First-principles data

Formula & Symmetry & System & observed & Theory & Remark & Result \\
\hline
RbLiRuF6 & P312 & (11-20) surface, 10.6 Å film & - & DFT (r2SCAN) & - & net magnetization 0.33 μB per atom \\
TaCu2 & P6/mmm & Hf substituting for Ta, 1 in 12 & - & DFT-PBEsol & - & near-Fermi-level density of states (DOS, window half-width ≈ 0.4 eV) 0.311 states/eV per atom \\
Ag8Al3 & C2/m & - & - & hybrid DFT (HSE06) & - & near-Fermi-level density of states (DOS, window half-width ≈ 0.4 eV) 0.228 states/eV per atom \\
4H-Ge & P63/mmc & Ru substituting for Ge (site 2 of 2), 1 in 32 & - & BLYP & doubtful: it includes the strain energy of another functional's geometry & substitution energy E_sub 0.85 eV \\
La2Se3 (lanthanum sesquiselenide) & R-3c & - & La2Se3 (I-43d): density = 6.32 g/cm³ & hybrid DFT (HSE06) & - & a 7.620 Å; c lattice constant 19.94 Å; ρ_calc 5.114 g/cm3; average nearest-neighbour interatomic distance 2.980 Å; shortest interatomic distance d_min 2.980 Å \\
Sn2Ge8S2Te7Se & Pm & - & - & PET-OMat-S (machine-learned potential) & doubtful & E_mix (ref. SnGe4SSe4 and SnGe4STe4, both R3m) 3.711 meV/atom \\
Ti5Co2 & C2/c & neutral native Co interstitial (Co_i), 28-atom host supercell & - & hybrid DFT (HSE06) & doubtful: the average over energy may be far from the value at the Fermi level itself, and can even change the other way & near-Fermi-level density of states (DOS, window half-width ≈ 0.4 eV) 0.484 states/eV per atom \\
Ti2Pt9Ge & P4/mmm & Ni dopant on a Pt site (NiPt) (site 1 of 4), 1 out of 18 & - & hybrid DFT (HSE06) & - & substitution energy E_sub 0.27 eV \\